We ran DFT-r2SCAN on LiAg2ScF6 (space group P21/c) and found that its electrons per atom (filled shells, Ag 4d) is 10, its band centre from the valence band top (filled shells, Ag 4d) is -0.45 eV, its electrons per atom (filled shells, Sc 3d) is 1.1, its band centre from the valence band top (filled shells, Sc 3d) is -4.20 eV, its electrons per atom (filled shells, F 2p) is 5.7 and its band centre from the valence band top (filled shells, F 2p) is -3.50 eV.

When Tl4PoSe5 (space group I4/m) is calculated with r2SCAN+rVV10, the electrons per atom (filled shells, Tl 6s) is 1.7, the band centre from the Fermi level (filled shells, Tl 6s) is -5.00 eV, the electrons per atom (filled shells, Tl 6p) is 1.2, the electrons per atom (filled shells, Po 6p) is 3.2, the electrons per atom (filled shells, Se 4p) is 4.4 and the band centre from the Fermi level (filled shells, Se 4p) is -2.72 eV.

When Tutton salt Rb2Mg(SO4)2·6H2O is calculated with DFT-r2SCAN, the electrons per atom (filled shells, O 2p) is 5.0 and the band centre from the valence band top (filled shells, O 2p) is -2.88 eV.

We ran DFT-r2SCAN on intermetallic NiCu2Au (space group Pmmm) and found that its electrons per atom (filled shells, Ni 3d) is 9.0, its band centre from the Fermi level (filled shells, Ni 3d) is -1.20 eV, its electrons per atom (filled shells, Cu 3d) is 9.8, its band centre from the Fermi level (filled shells, Cu 3d) is -2.62 eV, its electrons per atom (filled shells, Au 5d) is 9.7 and its band centre from the Fermi level (filled shells, Au 5d) is -4.92 eV.

We ran DFT-r2SCAN on CaPO3 (space group P21/c) and found that its electrons per atom (filled shells, P 3p) is 1.5, its band centre from the valence band top (filled shells, P 3p) is -5.14 eV, its electrons per atom (filled shells, O 2p) is 5.1 and its band centre from the valence band top (filled shells, O 2p) is -2.75 eV.

When C16H13IOSe (space group P-1) is calculated with r2SCAN+rVV10, the electrons per atom (filled shells, Se 4p) is 3.9, the band centre from the valence band top (filled shells, Se 4p) is -2.61 eV, the electrons per atom (filled shells, I 5p) is 4.9 and the band centre from the valence band top (filled shells, I 5p) is -2.22 eV.

We ran DFT-r2SCAN on K2UAs2O9 (space group Pmmn) and found that its electrons per atom (filled shells, As 4s) is 0.5, its band centre from the valence band top (filled shells, As 4s) is -8.12 eV, its electrons per atom (filled shells, As 4p) is 1.2, its band centre from the valence band top (filled shells, As 4p) is -4.35 eV, its electrons per atom (filled shells, O 2p) is 4.8 and its band centre from the valence band top (filled shells, O 2p) is -2.08 eV.

We ran r2SCAN+rVV10 on C10H18N2O3 (space group P21) and found that its electrons per atom (filled shells, C 2p) is 2.8, its band centre from the valence band top (filled shells, C 2p) is -4.90 eV, its electrons per atom (filled shells, H 1s) is 0.7, its band centre from the valence band top (filled shells, H 1s) is -4.90 eV, its electrons per atom (filled shells, O 2p) is 4.6 and its band centre from the valence band top (filled shells, O 2p) is -3.31 eV.